Task: estimate the DFT (r2SCAN) result for Si: the Si(001) surface with 2 Cl and 2 H added, structure f8907c.
Answer: energy referenced to the starting point -1.98 eV